Compound & Symmetry & Theory & Remark & Result \\
\hline
tetragonal LaSi$_{2}$NbO$_{8}$ & I$\bar{4}$m2, no. 119 & DFT (PBEsol) & - & bulk elastic modulus 183 GPa \\
monoclinic Ge$_{9}$Sn$_{2}$Si & Cm, no. 8 & PBEsol+SOC & doubtful: it includes the strain energy of another functional's geometry & E$_{form}$ 0.1 eV atom⁻¹ \\